Calculated properties

crystal	system	functional	remark	onset of the O K-edge absorption (where the cross-section reaches 0.25 Mb) [eV]	centroid of the O K-edge absorption (over 528 to 548 eV) [eV]	peak energy of the O K-edge absorption (1st of 4 peaks) [eV]	peak energy of the O K-edge absorption (2nd of 4 peaks) [eV]	peak energy of the O K-edge absorption (3rd of 4 peaks) [eV]	peak energy of the O K-edge absorption (4th of 4 peaks) [eV]
amorphous In2O3	O atom (of a hydroxyl; neighbours In at 2.18 Å (which has 5 O), In at 2.20 Å (6 O), In at 2.25 Å (5 O); H at 0.972 Å; 0.97 Å from the defect) at interstitial H (charge +1; as a hydroxyl; nearest metals In at 2.6 Å, In at 2.6 Å, In at 2.7 Å, In at 3.1 Å and In at 3.3 Å), 1 eV broadening, energy scale calibrated to ZnO's measured peak	LAK with a full core hole on r2SCAN geometries	such values missed their lab check; a learned potential made the glass	533.69	539.18	535.3	537.8	539.3	546.8